First-principles data

| crystal | space group | case | method | dilute heat of solution of Na [eV] | ΔH_sol(Na) at saturation [eV] | V(cell with one Na solute) − V(pristine cell) [Å3] |
|---|---|---|---|---|---|---|
| Co3Ir5 | C2/c, #15 | single sodium impurity atom | DFT-r2SCAN | 1.86 | 1.86 | 1.4 |